We ran transition-state theory on r2SCAN+rVV10 on bis(2,4-dimethylpentadienyl)ruthenium adsorbed on a full inhibitor layer of (dimethylamino)trimethylsilane (bound by SiMe3(NMe2) + H* → SiC3H9* + C2H7N; 0.7 per nm²) on SiOCH model surface of methylated a-SiO₂ (2.8 Si-CH₃/nm², 1.4 OH/nm²) (1.45 nm² surface unit cell, gas-phase pressure of 10 Pa) (remark: not checked against measurements; one patch of a glass that a learned potential made; the slab may have a lower form; with estimated vibrations) and found that its log10 θ_eq of the intact molecule at 250 °C, neglecting reactions is -9.5.